| Compound | Symmetry | System | Functional | Remark | Result |
|---|---|---|---|---|---|
| AlN | - | diffusion of interstitial vanadium, path: the lowest for long-range travel within one plane, charge +2 | r²SCAN | depends on the cell's size; a rival form or path lies close; not checked against measurements | activation volume for migration (positive when the barrier increases with pressure) 5.0 Å³ |
| hydroxylated monoclinic ZrO2(-111), with 4.5 bridging OH per nm², carrying the product of O-H* + MoO2Cl2 → O-MoO2Cl* + HCl | - | reaction MoO2Cl* + H2 → MoHOCl(OH)*, 1.33 nm² cell, gas at 10 Pa | transition-state theory on r2SCAN+rVV10 | not checked against measurements; the precursor's own reaction is doubtful; with estimated vibrations | log10 of the pre-exponential factor for the reaction from the adsorbed state in s⁻¹ at 250 °C 11.5; lg(k/s⁻¹) for the reaction starting from the adsorbed state, 250 °C -4.7 |
| gaseous Ti(OiPr)⁻ | - | triplet, anion of: isopropoxotitanium | r2SCAN-D4//ωB97X-D3(BJ) | the singlet is spin-contaminated, so the true gap is probably about twice this | electronic energy of the singlet state with respect to the triplet state 0.38 eV |
| step in which adsorbed Rh(CH2CHCH2)2 and adsorbed H react to give adsorbed Rh(CH2CHCH2) and adsorbed CH3CHCH2 on Rh(211) | - | - | harmonic transition-state theory on RPBE//rev-vdW-DF2 | the saddle is only one stage's, and another may be higher; DFT didn't follow the whole path; an earlier saddle may be higher | log10 of the forward rate constant in site⁻¹ s⁻¹ at 200 °C and unit coverages 5.7; log10 of the forward rate constant in site⁻¹ s⁻¹ at 300 °C and unit coverages 7.0; log10 of the forward rate constant in site⁻¹ s⁻¹ at 400 °C and unit coverages 8.0; log10 of the reverse reaction rate per site in s⁻¹ at unit coverages and 300 °C 4.0 |
| acac adsorbed on Ru/Si-terminated CsCl-type RuSi(110) | - | acac: acetylacetonate | rev-vdW-DF2 | this method missed its lab check | ΔE_form with CH4, H2O and H2 gases as the energy reference 4.53 eV |
| LaCuAl3 | I4mm | r2SCAN structure | r2SCAN+SOC + Boltzmann transport with a constant mean free path | the same calculation in r2SCAN missed its lab check | ordinary low-field Hall coefficient RH for B ∥ a at 295 K (negative for electrons) 4.17 ×10⁻¹⁰ m³/C; RH (ordinary, B → 0, B ∥ c, T = 295 K, negative if electron-like) 4.33 ×10⁻¹⁰ m³/C; orientationally averaged weak-field ordinary Hall coefficient at 295 K 4.22 ×10⁻¹⁰ m³/C |
| an extra Zn atom in amorphous Ta4N5 | - | relaxed from the largest voids, mean over sites | r²SCAN | a learned potential made the glass | Zn Bader charge in the transition state for the lowest-barrier migration hop 0.58 e; volume enclosed by the zero-flux surfaces around Zn at the lowest-barrier hop's saddle point 12.2 Å³; Zn magmom at the transition state of the easiest hop 0.0 μ_B; closest-atom distance from Zn at the transition state of the lowest-barrier diffusion hop 1.99 Å |
| quartz (SiO2) | P3_221 | interstitial Zn (Zn_i) | r2SCAN with HSE06 band edges | a lower state may be missing; an unsure finite-size correction; a charge may not be stable; such peaks were too low in GaN | emission peak energy for radiative hole capture in charge state +1 2.55 eV |